formula  case  theory  remark  result
rutile-structured TiO2 with 2 yttrium substituted for titanium and 1 missing oxygen atom per 8 formula units  lowest arrangement found, (001) film at +2% biaxial strain, space group Imm2  PBEsol  not checked against measurements  softest optical mode frequency at Γ (23 atoms per cell, LO-TO splitting not included) 63 1/cm; maximum zone-center optical frequency ω_max for the 23-atom cell excluding LO-TO splitting 796 1/cm
rutile (001) TiO2/GeO2 SL  2 and 2 cation planes in turn, stress-free, space group P-421m  PBEsol  not checked against measurements  softest optical mode frequency at Γ (12 atoms per cell, LO-TO splitting not included) 45 1/cm; maximum zone-center optical frequency ω_max for the 12-atom cell excluding LO-TO splitting 799 1/cm
perovskite-type BaTiO3 in which zirconium replaces 4 of the titanium atoms in 8 formula units  one quasi-random cell, stress-free, space group Cc  PBEsol  not checked against measurements  softest optical mode frequency at Γ (40 atoms per cell, LO-TO splitting not included) 55 1/cm; maximum zone-center optical frequency ω_max for the 40-atom cell excluding LO-TO splitting 831 1/cm
perovskite SrHfO3 with 1 Si for Hf in 8 formula units  stress-free, space group R-3  PBEsol  not checked against measurements  softest optical mode frequency at Γ (40 atoms per cell, LO-TO splitting not included) 56 1/cm; maximum zone-center optical frequency ω_max for the 40-atom cell excluding LO-TO splitting 843 1/cm